Within PBEsol ΔSCF on HSE06 geometries, a Hf atom (bonded to 5 O at 1.98 to 2.15 Å; 2.0 Å from the defect's centre; 0.2 Å into the amorphous SiO2 from the SiO2/HfO2 interface nearest the channel's upper face) at an O vacancy (charge 0; 1.5 Å into the amorphous HfO2 from the SiO2/HfO2 interface nearest the channel's upper face) in a stack of HfO2 on Si(110) with an interfacial SiO2 layer (remark: atoms' shifts narrowly missed their lab check; one small model of the interface; without the defect, a final state kept from drawing electrons into an empty level; a final state kept from drawing electrons into an empty level; the frozen core made Hf's shifts 21% too large in test molecules) is found to have an E_B(Hf 4f, with defect) − E_B(Hf 4f, same atom without defect) of -0.51 eV, an initial-state component of the Hf 4f CLS vs. the same atom in the defect-free cell of -0.12 eV and a contribution of final-state screening to the hafnium 4f XPS shift compared with the same atom without the defect of -0.39 eV. Within HSE06 hybrid DFT, a pair made of Si substituting for Hf and Si substituting for Hf in HfZrO4 (Pc, monoclinic) (polar orthorhombic phase, Hf and Zr in alternate (001) planes, charge -1, spin 1/2, about C1 symmetry, nucleus: Zr with 8 O at 2.15 to 2.62 Å, with the most spin) (remark: not checked against measurements; this charge is never the stable one) is found to have a ⁹¹Zr quadrupole coupling constant C_Q of 50.7 MHz and a η of 0.62. Within LAK on r²SCAN geometries, a Zn atom (bonded to 4 O at 1.97 to 2.06 Å) in non-crystalline Ga-Zn oxide of metal composition Ga:Zn = 5:1 (non-defective cell, melt-quench realization 3) (remark: such values missed their lab check; a learned potential made the glass) is found to have a nuclear quadrupole coupling constant C_Q of ⁶⁷Zn of -17.6 MHz. F on O's site next to In on Sn's site in rutile SnO2 (P42/mnm) (charge +1, spin 1/2, about Cs symmetry, nucleus: Sn with 6 O at 2.00 to 2.17 Å, 2.17 Å from the atom with the most spin) was studied in r²SCAN on HSE06 geometries, where its N↑ − N↓ in the atom's Voronoi cell equals -0.007 electrons.